First-principles data

Crystal & Space group & System & Functional & Remark & Result \\
\hline
YLuO3 & #167 & - & DFT-PBE & - & direction-averaged hole mass m_h (harmonic mean) 0.846 m0 \\
Cu2GaInO4 & P-3m1 & - & PBE+U & - & direction-averaged hole mass m_h (harmonic mean) 2.261 m0 \\
AlB7N8 & Cm & at 2 GPa & r2SCAN+D3(BJ) & doubtful & direction-averaged hole mass m_h (harmonic mean) 1.077 m0 \\
thortveitite-type In2Ge2O7 & - & (010)-plane biaxial strain: +1.2% & DFT-PBE & - & direction-averaged hole mass m_h (harmonic mean) 1.076 m0; strain energy 1.958 meV atom⁻¹; direction-averaged in-plane stress σ_ip (positive for tension) 2.105 GPa \\
Hf2ZrTiO8 & P-4m2 & at 3 GPa & DFT-PBE & doubtful: the differences between the cells may be largely numerical noise or rounding & direction-averaged hole mass m_h (harmonic mean) 1.195 m0 \\
Ga2AlBN4 & R3m & - & DFT-PBEsol & - & direction-averaged hole mass m_h (harmonic mean) 0.543 m0 \\
Al2AsSb & #115 & - & DFT-PBE & - & direction-averaged hole mass m_h (harmonic mean) 0.175 m0; Hill shear modulus 33.50 GPa; VRH-averaged elastic modulus E 83.91 GPa; c11 107.4 GPa; c12 21.39 GPa \\
tetragonal PbTiO3 & #99 & +1.6% strain along [110], no Poisson relaxation & DFT-PBE & - & direction-averaged hole mass m_h (harmonic mean) 0.506 m0 \\
MgScGaO4 & #160 & ε_[0001] = +4.5%, uniaxial & DFT-PBE & doubtful & direction-averaged hole mass m_h (harmonic mean) 2.756 m0 \\
MgZnGe2O6 & #146 & - & DFT-PBE & - & direction-averaged hole mass m_h (harmonic mean) 2.253 m0 \\
orthorhombic ZnSiN2 & - & ε_[010] = +1.5%, uniaxial & DFT-PBE & - & direction-averaged hole mass m_h (harmonic mean) 1.143 m0; strain energy 1.973 meV atom⁻¹; σ (uniaxial, tension positive) 4.071 GPa \\
Mg2Zn3O5 & #160 & ε_[0001] = -3%, uniaxial & DFT-PBEsol & - & direction-averaged hole mass m_h (harmonic mean) 0.824 m0 \\
InS & - & sheet, -1% biaxial strain in its plane & rSCAN & - & direction-averaged hole mass m_h (harmonic mean) 0.569 m0 \\
Cu3AsS3 & #161 & - & DFT-PBEsol & - & direction-averaged hole mass m_h (harmonic mean) 0.617 m0 \\
SnSi7C8 & #8 & - & DFT (LDA) & - & direction-averaged hole mass m_h (harmonic mean) 0.695 m0 \\
ZnSn3O4 & #99 & - & PBE+D3(BJ) & - & direction-averaged hole mass m_h (harmonic mean) 0.505 m0 \\
Sn2GeSiO8 & I-4 & +1.6% biaxial strain in the (110) plane & DFT-PBEsol & doubtful & direction-averaged hole mass m_h (harmonic mean) 0.984 m0 \\
GeSi7 & #160 & +3% strain along [0001], no Poisson relaxation & DFT-PBEsol & - & direction-averaged hole mass m_h (harmonic mean) 0.196 m0; strain energy 10.28 meV atom⁻¹; σ (uniaxial, tension positive) 5.322 GPa \\
LuAlO3 & #74 & - & DFT-r2SCAN & doubtful & direction-averaged hole mass m_h (harmonic mean) 1.144 m0 \\
Al7PAs6 & #44 & - & DFT (LDA) & - & direction-averaged hole mass m_h (harmonic mean) 0.372 m0 \\
NaCrO2 & #12 & - & DFT-r2SCAN & doubtful & direction-averaged hole mass m_h (harmonic mean) 3.713 m0 \\
Ba2ZrPbO6 & #123 & - & DFT-PBEsol & doubtful & direction-averaged hole mass m_h (harmonic mean) 0.852 m0 \\
BaSrTi2O6 & #123 & -1.5% biaxial (110) strain at constant perpendicular cell length & DFT-r2SCAN & doubtful & direction-averaged hole mass m_h (harmonic mean) 1.162 m0 \\
LiAgF2 & #166 & ε_[1-100] = -1%, uniaxial & RPBE & doubtful & direction-averaged hole mass m_h (harmonic mean) 1.323 m0 \\